Computed values

Ru2GeSi (P21) by PET-MAD-S 1.6 (machine-learned potential) -> wavenumber of the lowest-lying optical phonon at the Brillouin zone centre (negative if imaginary) 114.4 1/cm
MgScAu2Si2 (P-6m2) by PET-OMat-S (machine-learned potential) -> wavenumber of the lowest-lying optical phonon at the Brillouin zone centre (negative if imaginary) 70.94 1/cm
Sc5PtNi4 (P4/mmm) by PBEsol -> wavenumber of the lowest-lying optical phonon at the Brillouin zone centre (negative if imaginary) 51.95 1/cm
Zr8Au (I4/mmm) by PET-OMAD-S (machine-learned potential) (remark: doubtful: it relaxed to a cell whose proportions differ from the given one's by over 8%) -> wavenumber of the lowest-lying optical phonon at the Brillouin zone centre (negative if imaginary) 67.28 1/cm
Ti3Ge (Cmcm) by PBEsol -> wavenumber of the lowest-lying optical phonon at the Brillouin zone centre (negative if imaginary) 133.2 1/cm
Pt2NiAl4 (R-3m) by PBEsol -> wavenumber of the lowest-lying optical phonon at the Brillouin zone centre (negative if imaginary) 61.08 1/cm
Hg3ZnSe2Te2 (R3m) by Stillinger-Weber (force field) -> wavenumber of the lowest-lying optical phonon at the Brillouin zone centre (negative if imaginary) 29.27 1/cm
Hf2PdNi3Al2 (P3m1) by PBEsol -> wavenumber of the lowest-lying optical phonon at the Brillouin zone centre (negative if imaginary) 97.55 1/cm
Co2Ag2Cu (C2/m) by EAM (force field) -> wavenumber of the lowest-lying optical phonon at the Brillouin zone centre (negative if imaginary) 97.41 1/cm
Ti2CrRh (P4/mmm) by LDA -> wavenumber of the lowest-lying optical phonon at the Brillouin zone centre (negative if imaginary) 164.6 1/cm
Co3PdNi2 (P4/mmm) by PET-OMat-S (machine-learned potential) -> wavenumber of the lowest-lying optical phonon at the Brillouin zone centre (negative if imaginary) 95.85 1/cm
Rb2NaP (P63/mmc) by PBEsol -> wavenumber of the lowest-lying optical phonon at the Brillouin zone centre (negative if imaginary) 52.66 1/cm